1. Cs2CuAuI6 (cesium copper gold iodide) (I4/mmm), (100) slab, 12.1 Å thin film: r²SCAN γ_surf 0.10 J m⁻²
2. Ta5W4Cu intermetallic (P4/mmm), (110) slab, 4.5 Å thin film: HSE06 (remark: doubtful: it includes the strain energy of another functional's geometry) γ_surf 2.96 J m⁻²